DFT results

| crystal | theory | Hirshfeld charge on the Pt in the first reactant [e] | N-N distance (reacting bond in the second reactant) [Å] | N-N Mayer bond order (reacting bond in the second reactant) | Hirshfeld charge on the N at the reaction site in the second reactant [e] |
|---|---|---|---|---|---|
| formation of Pt(CH₃)₂(NH₂)₂(CO) from Pt(CH₃)₂(CO) and N₂H₄ by gas-phase oxidative addition | ωB97X-D3(BJ) | 0.26 | 1.42 | 1.08 | -0.23 |